compound & symmetry & theory & computed energy gap [eV] \\
\hline
rhombohedral Li$_2$TaNbO$_6$ & #148 & DFT (LDA) & 2.9 \\